formula	case	functional	R(S-Si) in the transition-state geometry, new bond [Å]	R(H-Si) in the transition-state geometry, new bond [Å]	TS bond length of the S–H bond that is cleaved [Å]	lower-bound estimate of the transition structure's imaginary frequency [cm^-1]
clean adatom-covered Si(111)-(2×2) surface	reaction H2S(g) → SH* + H* (dissociative adsorption; SH goes to the Si adatom and H to the Si rest atom) at an adatom and the nearest rest atom (bare Si and bare Si), 1.54 nm² supercell	r2SCAN+rVV10	2.62	2.26	1.45	64